Computed values

We ran r²SCAN on ThAu2 (space group P6/mmm, #191) and found that its bulk modulus is 116 GPa.
We ran r²SCAN+rVV10 on NiV2Te6 (space group C2/m, #12) and found that its bulk modulus is 34 GPa.
When CoPtF6 (space group P-31c) is calculated with r²SCAN+U, the bulk modulus is 60 GPa.
When Er2Co2Al (space group Immm, #71) is calculated with r²SCAN, the bulk modulus is 91 GPa.
We ran r²SCAN+rVV10 on C15H13MnNO5 (space group P-1) and found that its bulk modulus is 23 GPa.
When La2Sc4Si3O2 (space group I4/mmm, #139) is calculated with r²SCAN, the bulk modulus is 91 GPa.
When CaPd3F9 (space group Cc, #9) is calculated with r²SCAN, the bulk modulus is 42 GPa.
We ran r²SCAN+rVV10 on BaAg2HfS4 (space group I222, #23) and found that its bulk modulus is 43 GPa.